With HSE06+D3, we obtain for a nanosheet of Zr2TiS3Se3 in No. 8 (2L) a mean distance to the nearest neighbour of 2.518 Å, a height between the outermost atoms of 9.466 Å and a mean spacing of the layers of 6.220 Å. With rVV10, we obtain for an I_S center (site 4 of 4) in TaPt3S4Se4 in No. 156 (1 out of 12) a substitution energy of 0.3 eV. Calculations on a Nb_Mn center in MnCl2Br2 in No. 2 (1 out of 6) with r2SCAN meta-GGA yield a net spin moment of the cell of 16 μB and a largest spin moment on one atom of 3.810 μB. With r2SCAN meta-GGA, we obtain for Cs2RbTaS2Se2 in No. 42 a hole mass (harmonic mean over directions) of 1.802 m_e, a shear modulus (Hill average) of 4.79 GPa, a Young's modulus (Hill average) of 13.01 GPa, an energy of mixing from Rb3TaS2Se2 and Cs3TaS2Se2 in the Fmm2 structure of 9.350 meV/atom, a Poisson's ratio (Hill average) of 0.359 and a longitudinal speed of sound in a polycrystal of 2.303 km/s. With r2SCAN meta-GGA, we obtain for SrTaIr(100) surface in No. 129 (film thickness 4.5 Å) a mean distance to the nearest neighbour of 2.649 Å, a distance between the film's outermost nuclei of 3.122 Å and a shortest distance between two atoms of 2.405 Å. With vdW-DF-C09, we obtain for Au substituting for Hg in Rb6HgS4 in P63mc (1 in 4) a net spin moment of the cell of 1 μB and a largest spin moment on one atom of 0.272 μB. With r2SCAN meta-GGA, we obtain for Nb4MoGe3 in No. 15 a density of states within about 0.4 eV of the Fermi level of 0.551 states/eV per atom. With DD-RSH-CAM, we obtain for GeSi2 in P2/m a calculated widest gap near the Fermi level of 0.977 eV and a calculated gap between filled and empty levels of 0.977 eV. With HISS, we obtain for PdNiCu2 in R-3m a calculated band gap of 0.0 eV. Calculations on Sc5As4Se in No. 12 with DFT (PBEsol) yield a density of states within about 0.4 eV of the Fermi level of 0.228 states/eV per atom. With r2SCAN meta-GGA, we obtain for a neutral Vac_Mn center (8-fold site) in Mn4FeGe3 in No. 162 (32-site supercell) a density of states within about 0.4 eV of the Fermi level of 0.463 states/eV per atom, a spin polarisation near the Fermi level of -24.44 %, a net spin moment of the cell of 57.79 μB and a largest spin moment on one atom of 3.596 μB. With GAM, we obtain for Y2Ir3Ga in P63/mmc a density of states within about 0.4 eV of the Fermi level of 0.648 states/eV per atom. Calculations on CdHg4S4Se in No. 44 with MACE-MPA-0 (machine-learned potential) yield a volume of 28 Å³/atom. With r²SCAN+D3(BJ)-ATM, we obtain for a Zn_Sn center (site 4 of 4) in Au2InSn3 in No. 187 (1 out of 18) (remark: doubtful) a density of states within about 0.4 eV of the Fermi level of 0.435 states/eV per atom. Calculations on a P_O center in ScOF in No. 62 (1 out of 16) with r²SCAN+rVV10 yield a substitution energy of 9.1 eV. Calculations on Zr4TiZn5 in P4/mmm with PET-OMAD-S (machine-learned potential) yield a bulk modulus of 112 GPa. Calculations on Rb2CaSn2Se4(010) surface in No. 12 (film thickness 4.2 Å) with HSE12 yield an electron affinity of 3.1 eV. With HSE03, we obtain for a neutral Co_Ni center (next to 2 Co, 6 Fe and 4 Ni) in Fe2CoNi3 in No. 65 (36-site supercell) a density of states within about 0.4 eV of the Fermi level of 0.324 states/eV per atom, a spin polarisation near the Fermi level of -25.72 %, a net spin moment of the cell of 62 μB and a largest spin moment on one atom of 3.316 μB. With r²SCAN+SOC, we obtain for a Sn_Ta center (site 2 of 2) in 4Hb-TaS2 in No. 194 (1 out of 12) (remark: doubtful: it includes the strain energy of another functional's geometry) a substitution energy of 4.4 eV. Calculations on a Si_C center in Ti2GaC in No. 160 (1 out of 7) with HSE06 hybrid DFT yield a density of states within about 0.4 eV of the Fermi level of 0.256 states/eV per atom. Calculations on CsNiCl3-type RbCoCl3(11-20) surface (film thickness 6.9 Å) with r²SCAN+rVV10 yield a net moment of 0.6 μB/atom. Calculations on a sheet of HfSHBr in R3m (2 layers) with MS1 (remark: doubtful: the result may have an error that comes from the set-up or the analysis) yield a mean electron mass of 2.51 m_e. Calculations on a neutral Vac_Sb center (site 4 of 4) in In3AsSb2 in No. 156 (36-atom simulation cell, with respect to the elemental phases) with MS0 (remark: doubtful: it includes the strain energy of another functional's geometry) yield a defect formation energy of 2.4 eV. With r²SCAN+D4, we obtain for the (11-20) surface of CsCaInBr6 in P312 (3.6 Å film) a surface energy of 0.2 J/m2. Calculations on a Ge_As center (site 1 of 2) in Ca8As5P in No. 82 (1 out of 10) with TM yield a density of states within about 0.4 eV of the Fermi level of 0.480 states/eV per atom. With MACE-MPA-0+D3(BJ) (machine-learned potential), we obtain for Al2TaNbO8 in No. 3 an energy of formation of -3.0 eV/atom. With DFT (PBEsol), we obtain for an O_N center (site 7 of 8) in YSc4In3N8 in No. 8 (1 out of 16) a calculated widest gap near the Fermi level of 1.288 eV and a calculated gap between filled and empty levels of 0.000 eV. With HSE06 hybrid DFT, we obtain for Hf3Co2NiSi3(11-20) surface in No. 156 (film thickness 5.9 Å) a work function of 4.1 eV. Calculations on a neutral Sb_In center in InAlPSb in No. 156 (36-site supercell) with HSE06 hybrid DFT yield a density of states within about 0.4 eV of the Fermi level of 0.062 states/eV per atom. With r2SCAN meta-GGA, we obtain for Ir4CoAl5(110) surface in No. 123 (film thickness 8.4 Å) (remark: doubtful) a largest spin moment on one atom of 1.213 μB. Calculations on In substituting for Sr in double perovskite Sr2AlTaO6 in Fm-3m (1 in 8) with GW (G0W0 from r²SCAN) yield a calculated widest gap near the Fermi level of 2.576 eV and a calculated gap between filled and empty levels of 1.624 eV. With r²SCAN+rVV10, we obtain for an Y_Ti center in 1T-TiS2 (1 out of 9) a substitution energy of 0.0 eV.